Calculated properties

At the PET-OMAD-S (machine-learned potential) level, La_Ir^0 (site 3 of 3) in RhIr4La2Ge3 in P-4m2 (30-atom cell, chemical potentials of the pure elements) shows a formation energy E_f of 0.82 eV. At the DFT (PBEsol) level, v_Co^0 in Co3YLa7 in P3 (33-atom cell, chemical potentials of the pure elements) shows a formation energy E_f of 0.18 eV. At the PET-MAD-S 1.6 (machine-learned potential) level, v_In^0 in InSrBa2O in P4/mmm (40-atom cell, chemical potentials of the pure elements) shows a formation energy E_f of 1.59 eV. According to MACE-MPA-0 (machine-learned potential), a neutral In interstitial in Sc2InN in R-3m (28-atom cell, from the pure elements) has a formation energy E_f of 2.99 eV. According to r²SCAN+SOC, v_B^0 (site 2 of 2) in Al3B2As5 in R3m (70-atom cell, chemical potentials of the pure elements) (remark: doubtful: it includes the strain energy of another functional's geometry) has a formation energy E_f of 1.44 eV. At the DFT (PBEsol) level, a neutral Pt vacancy (site 1 of 3) in La2Pt4AlGe3 in P-4m2 (30-atom cell, from the pure elements) shows a formation energy E_f of 1.41 eV. At the DFT-LDA level, a neutral S vacancy (site 1 of 3) in RbTlS5 in Cm (28-atom cell, from the pure elements) (remark: doubtful: it includes the strain energy of another functional's geometry) shows a formation energy E_f of 0.42 eV. At the r²SCAN+rVV10 level, v_Sb^0 (site 2 of 2) in Ga7As5Sb2 in Cm (42-atom cell, chemical potentials of the pure elements) (remark: doubtful: it includes the strain energy of another functional's geometry) shows a formation energy E_f of 2.68 eV. At the BEEF-vdW level, a neutral Pd vacancy in SrPdIn in P-6m2 (36-atom cell, from the pure elements) (remark: doubtful: it includes the strain energy of another functional's geometry) shows a formation energy E_f of 1.20 eV. At the rSCAN level, Au_Bi^0 in BiAuCa in R-3m (24-atom cell, chemical potentials of the pure elements) (remark: doubtful: it includes the strain energy of another functional's geometry) shows a formation energy E_f of 0.61 eV. According to vdW-DF-C09, v_Se^0 in Pb4S2SeTe in Pm (32-atom cell, chemical potentials of the pure elements) (remark: doubtful: it includes the strain energy of another functional's geometry) has a formation energy E_f of 2.60 eV. At the HSE06 hybrid DFT level, v_Si^0 (next to 6 Hf and 3 Ti) in TiHfSi in P31m (27-atom cell, chemical potentials of the pure elements) (remark: doubtful: it includes the strain energy of another functional's geometry) shows a formation energy E_f of 4.35 eV.